First-principles data

[r²SCAN] hexagonal VWIr6 [#187]: ΔH_f = -0.5 eV atom⁻¹
[r²SCAN] tetragonal Ba8Si [#139]: net magnetization = 0.0 μ_B/atom
[r²SCAN] rhombohedral Zr2V3Mn [#166]: zirconium 4d occupation number per atom = 3.2, zirconium 4d band centre (filled states only, Fermi level at zero) = -1.39 eV, vanadium 3d occupation number per atom = 3.9, vanadium 3d band centre (filled states only, Fermi level at zero) = -1.38 eV, manganese 3d occupation number per atom = 5.7, manganese 3d band centre (filled states only, Fermi level at zero) = -2.30 eV
[r²SCAN] tetragonal TaRhPd2 [#123]: Drude plasma energy ħΩ_p = 3.05 eV, root-mean-square Fermi velocity = 6.21 ×10⁵ m/s, ρ_0λ product = 37.4 ×10⁻¹⁶ Ω m², lowest Drude plasma frequency = 2.96 eV, largest intraband plasma frequency = 3.23 eV, electrical resistivity times electron mean free path (ρ·λ) for transport along the best axis = 35.1 ×10⁻¹⁶ Ω m²
[r²SCAN] rhombohedral Ag6HfF12 [#148]: 4d-projected local density of states at the Fermi level per eV per silver atom = 1.00, 5d-projected local density of states at the Fermi level per eV per hafnium atom = 0.025, 2p-projected local density of states at the Fermi level per eV per fluorine atom = 0.20
[r²SCAN] Sc3Ni2Sn4 [C2/m]: ρλ product along the least favorable axis = 47.2 ×10⁻¹⁶ Ω m²
[r²SCAN] tetragonal Sr3Sn4Bi [#140]: Fermi-level DOS including spin-orbit effects = 0.49 per eV per atom
[r²SCAN] orthorhombic LiSr2US5 [#36]: ΔH_f = -2.0 eV atom⁻¹